Simulation summary

Q: What does MACE-MPA-0 (machine-learned potential) give for SbRuO3 (Pm-3m)?
A: The cell volume per atom is 12.5 Å³/atom.